Calculated properties

1. ScSe₅ (space group Cmcm, no. 63): HSE06+D3(BJ) (remark: doubtful: it includes the strain energy of another functional's geometry) formation enthalpy -0.67 eV atom⁻¹
2. Ta2WGe3Si3 (space group C2): OFR2 (remark: doubtful: it includes the strain energy of another functional's geometry) formation enthalpy -0.20 eV atom⁻¹